When monoclinic scandium vanadium carbide (Sc2VC2) [C2/c] is calculated with r²SCAN, the length of lattice vector a is 5.406 Å, the b lattice parameter is 9.757 Å, the c lattice constant is 5.384 Å, the mass per unit volume is 4.033 g cm⁻³, the average distance from each atom to its closest neighbor is 2.094 Å and the interaxial angle β in the conventional cell is 107.0 deg.
We ran r²SCAN on tetragonal intermetallic Ti2Ag [I4/mmm] and found that its length of lattice vector a is 2.942 Å, its c lattice constant is 11.84 Å, its mass per unit volume is 6.598 g cm⁻³, its average distance from each atom to its closest neighbor is 2.830 Å, its shortest bond length from Ti to its first coordination sphere is 2.791 Å and its longest center-to-vertex distance in the Ti coordination polyhedron is 2.942 Å. In experiments on it, a = 2.96, c = 11.85 Å (MoSi2 type (C11b), converted to the accepted unit cell).
When monoclinic tungsten molybdenum sulfide (W2MoS6) [Cm] (+2.4% (001) biaxial strain) is calculated with r²SCAN+D3(BJ), the length of lattice vector a is 12.79 Å, the b lattice parameter is 3.247 Å, the c lattice constant is 9.604 Å, the mass per unit volume is 6.484 g cm⁻³, the average distance from each atom to its closest neighbor is 2.396 Å and the shortest bond length from S to its first coordination sphere is 2.388 Å.
When monoclinic CaGaAlSe2S2 [P2_1] (+0.8% (010) biaxial strain) is calculated with r²SCAN, the length of lattice vector a is 7.026 Å, the b lattice parameter is 7.619 Å, the c lattice constant is 7.032 Å, the mass per unit volume is 3.431 g cm⁻³, the average distance from each atom to its closest neighbor is 2.384 Å and the longest center-to-vertex distance in the Ga coordination polyhedron is 2.437 Å.
We ran r²SCAN+D3(BJ) on HfPtSSe3 [P3m1] (at 6 GPa) and found that its length of lattice vector a is 3.632 Å, its c lattice constant is 10.66 Å, its mass per unit volume is 8.758 g cm⁻³, its average distance from each atom to its closest neighbor is 2.517 Å, its shortest bond length from Se to its first coordination sphere is 2.475 Å and its longest center-to-vertex distance in the Se coordination polyhedron is 2.639 Å.
We ran r²SCAN on tetragonal yttrium indium aluminum nitride (YInAl2N4) [I-4] (+4.5% (001) biaxial strain) and found that its length of lattice vector a is 5.065 Å, its c lattice constant is 8.221 Å, its mass per unit volume is 4.941 g cm⁻³, its average distance from each atom to its closest neighbor is 1.987 Å, its shortest bond length from Y to its first coordination sphere is 2.279 Å and its longest center-to-vertex distance in the Y coordination polyhedron is 2.279 Å.
When Ruddlesden-Popper Ba2SnO4 [I4/mmm] (+0.8% (001) biaxial strain) is calculated with r²SCAN, the length of lattice vector a is 4.192 Å, the c lattice constant is 13.24 Å, the mass per unit volume is 6.530 g cm⁻³, the average distance from each atom to its closest neighbor is 2.233 Å, the shortest bond length from O to its first coordination sphere is 2.058 Å and the longest center-to-vertex distance in the O coordination polyhedron is 2.096 Å. In the lab, Ba2SnO4 (I4/mmm) shows a density of 6.4 g/cm³ (nanostructure, experimental, nanocrystalline powder, hydrostatic in toluene). In the lab, unstrained Ba2SnO4 (K2MgF4 type, I4/mmm) shows a = 4.14, c = 13.295 Å.
When rhombohedral Y2CSe [R-3m] is calculated with r²SCAN, the length of lattice vector a is 3.770 Å, the c lattice constant is 19.70 Å, the mass per unit volume is 5.521 g cm⁻³, the average distance from each atom to its closest neighbor is 2.645 Å and the mean Se–neighbor distance (6 nearest neighbors) is 2.924 Å.
When rhombohedral H6O2ICl [R3m] (-3% (0001) biaxial strain) is calculated with HSE06+D3, the length of lattice vector a is 4.808 Å, the mass per unit volume is 2.320 g cm⁻³, the average distance from each atom to its closest neighbor is 1.229 Å, the shortest bond length from I to its first coordination sphere is 2.262 Å, the longest center-to-vertex distance in the I coordination polyhedron is 2.262 Å and the lattice strain perpendicular to the (0001) planes is 5.335 %.
We ran HSE on trigonal Cs3FBr2 [P-3m1] and found that its length of lattice vector a is 4.829 Å, its c lattice constant is 12.22 Å, its mass per unit volume is 3.887 g cm⁻³ and its average distance from each atom to its closest neighbor is 3.396 Å.
When rhombohedral Ba2SrTeO6 [R-3] is calculated with GGA-PBEsol, the length of lattice vector a is 6.103 Å, the c lattice constant is 14.62 Å, the mass per unit volume is 6.190 g cm⁻³ and the average distance from each atom to its closest neighbor is 2.144 Å.
When MgNi3B [Pm-3m] is calculated with r²SCAN, the length of lattice vector a is 3.826 Å, the mass per unit volume is 6.264 g cm⁻³ and the average distance from each atom to its closest neighbor is 2.071 Å.